First-principles data

In2Ga2AsSb3 [Pmm2], -1% biaxial strain in the (100) plane by SG4 (remark: without LO-TO splitting) -> highest optical phonon frequency at Γ 221 cm^-1